{"compound": "(001)-oriented polar orthorhombic HfO₂ (space group Pca2_1) between short-circuited (110)-oriented tungsten electrodes", "system": "8 cation planes thick, bcc W strained to fit the film, abrupt single-domain model, polarization counted from cubic fluorite, with 1 O added for each outermost cation at its top interface, polarized away from the top interface", "method": "PBEsol with a finer k-mesh on r2SCAN+rVV10 geometries", "remark": "the same calculation in HSE06 missed its lab check", "electron Schottky barrier height with polarization pointing away from the interface [eV]": 1.79, "n-type SBH (polarization into the interface) [eV]": 2.04, "depth of the valence-band maximum below the electrode Fermi level (P away from the interface) [eV]": 2.59, "hole injection barrier at the electrode to which the polarization points [eV]": 2.35}
{"compound": "a shorted capacitor of polar (Pca21) Hf0.5Zr0.5O2 (001) between O-ended RuO2(100) electrodes", "system": "8 cation planes thick, ordered alloy, rutile RuO2 strained to fit the film, abrupt single-domain model, polarization counted from cubic fluorite, with 1 O removed for each outermost cation at its top interface, polarized toward the top interface", "method": "spin-polarized r2SCAN+rVV10 on geometries relaxed without spin", "remark": "the same calculation in HSE06 missed its lab check; an electrode reconstructed", "electron Schottky barrier height with polarization pointing away from the interface [eV]": 3.56, "n-type SBH (polarization into the interface) [eV]": 2.28, "depth of the valence-band maximum below the electrode Fermi level (P away from the interface) [eV]": 1.06, "hole injection barrier at the electrode to which the polarization points [eV]": 2.34}